r²SCAN+rVV10 with HSE06 band edges predicts that Fm-3m Au(110) on Amm2 La4O4Se3(110) (remark: this method failed a lab check: a barrier's change between two metals on one substrate) has an n-type barrier height of 1.24 eV and a p-type barrier height of 0.987 eV.